Simulation summary

We ran DFT-r2SCAN on Ca7 La1 (P6̄m2, #187) (-1% biaxial strain in the (0001) plane) and found that its (0001) out-of-plane strain is 0.254 %.